[r²SCAN+rVV10 with HSE06 band edges] 2H-MoSe2 in P63/mmc, interstitial Ta (remark: a lower state may be missing; unreliable, as a larger cell changes the relaxation energy greatly): relaxation energy (hole capture at charge -1) = 0.19 eV
[DD-r²SCAN] Si, Ge_i, spin state with total moment 0 μB for defect charge +2 and 1 μB for defect charge +1 (remark: one charge is never the lowest (negative U); such values missed their lab check): relaxation energy (charge +2, from the geometry of charge +1) = 0.27 eV, Huang Rhys factor (charge +2, from the geometry of charge +1) = 20, effective phonon energy (charge +2, along the +2/+1 configuration coordinate) = 14 meV, effective phonon energy (charge +1, along the +2/+1 configuration coordinate) = 11 meV, emission width at 0 K (hole capture at charge +1) = 0.16 eV
[HISS] α-Al2O3, Ga_Al, spin state with total moment 1 μB for defect charge -1 and 0 μB for defect charge -2 (remark: one charge is never the lowest (negative U); such values missed their lab check): relaxation energy (charge -1, from the geometry of charge -2) = 1.83 eV, Huang Rhys factor (charge -1, from the geometry of charge -2) = 39, effective phonon energy (charge -1, along the -1/-2 configuration coordinate) = 41 meV, relaxation energy (charge -2, from the geometry of charge -1) = 1.82 eV, Huang Rhys factor (charge -2, from the geometry of charge -1) = 39, effective phonon energy (charge -2, along the -1/-2 configuration coordinate) = 41 meV
[HSE06] wurtzite GaN in P63mc, Sr on Ga's site, net spin 1 μB at charge 0 and 0 μB at charge -1 (remark: such values missed their lab check): relaxation energy (charge 0, from the geometry of charge -1) = 0.55 eV, Huang Rhys factor (charge 0, from the geometry of charge -1) = 17, effective phonon energy (charge 0, along the 0/-1 configuration coordinate) = 26 meV, relaxation energy (charge -1, from the geometry of charge 0) = 0.66 eV, Huang Rhys factor (charge -1, from the geometry of charge 0) = 20, effective phonon energy (charge -1, along the 0/-1 configuration coordinate) = 28 meV
[HISS] monoclinic HfO2 in P21/c, O_i, spin state with total moment 1 μB for defect charge -1 and 0 μB for defect charge -2 (remark: one charge is never the lowest (negative U); such values missed their lab check): relaxation energy (charge -1, from the geometry of charge -2) = 1.73 eV, Huang Rhys factor (charge -1, from the geometry of charge -2) = 59, effective phonon energy (charge -1, along the -1/-2 configuration coordinate) = 26 meV, relaxation energy (charge -2, from the geometry of charge -1) = 2.04 eV, Huang Rhys factor (charge -2, from the geometry of charge -1) = 66, effective phonon energy (charge -2, along the -1/-2 configuration coordinate) = 28 meV
[r2SCAN] HfZrO4 in Pc, Cu_Hf, spin state with total moment 3 μB for defect charge +2 and 4 μB for defect charge +1, metastable form of the defect at charge +1 (remark: the same atoms are lower as another defect; one charge is never the lowest (negative U); a lower electronic state was found; one charge would lose its carrier to a band; from an extrapolated curve; such values missed their lab check): relaxation energy (charge +2, from the geometry of charge +1) = 0.55 eV
[HSE06] α-quartz SiO2 in P3221, Pd_Si, spin state with total moment 2 μB for defect charge 0 and 1 μB for defect charge -1, metastable form of the defect at charge -1 (remark: the spin is unsure; a lower state was found; such values missed their lab check): relaxation energy (charge 0, from the geometry of charge -1) = 1.09 eV, Huang Rhys factor (charge 0, from the geometry of charge -1) = 38, effective phonon energy (charge 0, along the 0/-1 configuration coordinate) = 22 meV, relaxation energy (charge -1, from the geometry of charge 0) = 1.16 eV, Huang Rhys factor (charge -1, from the geometry of charge 0) = 35, effective phonon energy (charge -1, along the 0/-1 configuration coordinate) = 26 meV
[r2SCAN] β-Si3N4, Sn_Si, spin state with total moment 0 μB for defect charge 0 and 1 μB for defect charge -1 (remark: one charge is never the lowest (negative U); such values missed their lab check): relaxation energy (charge 0, from the geometry of charge -1) = 1.70 eV, Huang Rhys factor (charge 0, from the geometry of charge -1) = 65, effective phonon energy (charge 0, along the 0/-1 configuration coordinate) = 23 meV, effective phonon energy (charge -1, along the 0/-1 configuration coordinate) = 24 meV, emission width at 0 K (hole capture at charge -1) = 0.57 eV
[HSE06] 4H-SiC in P63mc, W on Si's site, on the quasi-cubic site of Si, net spin 1 μB at charge +1 and 2 μB at charge 0 (remark: such values missed their lab check): relaxation energy (charge +1, from the geometry of charge 0) = 0.34 eV, Huang Rhys factor (charge +1, from the geometry of charge 0) = 5.4, effective phonon energy (charge +1, along the +1/0 configuration coordinate) = 53 meV, relaxation energy (charge 0, from the geometry of charge +1) = 0.32 eV, Huang Rhys factor (charge 0, from the geometry of charge +1) = 5.3, effective phonon energy (charge 0, along the +1/0 configuration coordinate) = 52 meV
[HISS] InGaZnO4 in P2/m, N_O, cation-ordered model, O sublattice site surrounded by 3 In + 1 Zn at 2.12 Å on average, spin moment 1 μB at charge +4 and 2 μB at charge +3, higher-energy local minimum at charge +3 (remark: it has rearranged away from the named sites; one charge is never the lowest (negative U); an unsure charge correction; from an extrapolated curve; such values missed their lab check): relaxation energy (charge +3, from the geometry of charge +4) = 1.03 eV, Huang Rhys factor (charge +3, from the geometry of charge +4) = 41
[DD-r²SCAN] bixbyite In2O3 in Ia-3, Cu on In's site, on the In site with 6 O neighbours at a mean 2.19 Å, net spin 2 μB at charge 0 and 1 μB at charge -1, in a metastable form at charge 0 (remark: such values missed their lab check): relaxation energy (charge 0, from the geometry of charge -1) = 0.94 eV, Huang Rhys factor (charge 0, from the geometry of charge -1) = 23, effective phonon energy (charge 0, along the 0/-1 configuration coordinate) = 36 meV, relaxation energy (charge -1, from the geometry of charge 0) = 1.06 eV, Huang Rhys factor (charge -1, from the geometry of charge 0) = 30, effective phonon energy (charge -1, along the 0/-1 configuration coordinate) = 32 meV
[DD-r²SCAN] Ge, Cu_Ge, spin state with total moment 1 μB for defect charge -2 and 0 μB for defect charge -3 (remark: such values missed their lab check): relaxation energy (charge -2, from the geometry of charge -3) = 0.06 eV, Huang Rhys factor (charge -2, from the geometry of charge -3) = 4.8, effective phonon energy (charge -2, along the -2/-3 configuration coordinate) = 11 meV, relaxation energy (charge -3, from the geometry of charge -2) = 0.07 eV, Huang Rhys factor (charge -3, from the geometry of charge -2) = 5.7, effective phonon energy (charge -3, along the -2/-3 configuration coordinate) = 12 meV
[HISS] AlN, Cd_Al, spin state with total moment 2 μB for defect charge +1 and 1 μB for defect charge 0 (remark: such values missed their lab check): relaxation energy (charge +1, from the geometry of charge 0) = 0.62 eV, Huang Rhys factor (charge +1, from the geometry of charge 0) = 11, effective phonon energy (charge +1, along the +1/0 configuration coordinate) = 44 meV, relaxation energy (charge 0, from the geometry of charge +1) = 0.70 eV, Huang Rhys factor (charge 0, from the geometry of charge +1) = 12, effective phonon energy (charge 0, along the +1/0 configuration coordinate) = 51 meV
[HSE06] beta-Ga2O3 in C2/m, interstitial N, net spin 1 μB at charge +2 and 2 μB at charge +1, in a metastable form at charge +2 (remark: such values missed their lab check): relaxation energy (charge +2, from the geometry of charge +1) = 1.64 eV, Huang Rhys factor (charge +2, from the geometry of charge +1) = 61, effective phonon energy (charge +2, along the +2/+1 configuration coordinate) = 24 meV, relaxation energy (charge +1, from the geometry of charge +2) = 1.67 eV, Huang Rhys factor (charge +1, from the geometry of charge +2) = 60, effective phonon energy (charge +1, along the +2/+1 configuration coordinate) = 24 meV
[r2SCAN] 2H-MoS2 in P63/mmc, vacancy of Mo, net spin 0 μB at charge 0 and 1 μB at charge -1 (remark: the spin is unsure; may be a broken-symmetry spin state; such values missed their lab check): relaxation energy (charge 0, from the geometry of charge -1) = 0.01 eV, Huang Rhys factor (charge 0, from the geometry of charge -1) = 0.44, effective phonon energy (charge 0, along the 0/-1 configuration coordinate) = 24 meV, relaxation energy (charge -1, from the geometry of charge 0) = 0.01 eV, Huang Rhys factor (charge -1, from the geometry of charge 0) = 0.44, effective phonon energy (charge -1, along the 0/-1 configuration coordinate) = 25 meV
[DD-r²SCAN] zinc-blende SiGe in F-43m, interstitial B, an ordered alloy, net spin 0 μB at charge +1 and 1 μB at charge 0, in a metastable form at charge +1 (remark: one charge is never the lowest (negative U); such values missed their lab check): relaxation energy (charge +1, from the geometry of charge 0) = 0.23 eV, Huang Rhys factor (charge +1, from the geometry of charge 0) = 16, effective phonon energy (charge +1, along the +1/0 configuration coordinate) = 15 meV, relaxation energy (charge 0, from the geometry of charge +1) = 0.08 eV, Huang Rhys factor (charge 0, from the geometry of charge +1) = 6.8, effective phonon energy (charge 0, along the +1/0 configuration coordinate) = 11 meV